With GGA-PBEsol, we obtain for monoclinic LaCuSnS3 [P2_1/m, no. 11] a bulk elastic modulus of 36 GPa.
With HSE06+D3(BJ), we obtain for monoclinic AsSeBr [P2_1/m, no. 11] a bulk elastic modulus of 26 GPa.